First-principles data

NBT (NaBiTi$_{2}$O$_{6}$) (R3) by HSE06 => calculated band gap 4.17 eV [lab value: Na0.5Bi0.5TiO3 (alloy, R3c): optical gap = 3.03 eV (ceramic, direct-gap Tauc plot, UV-visible Tauc plot)]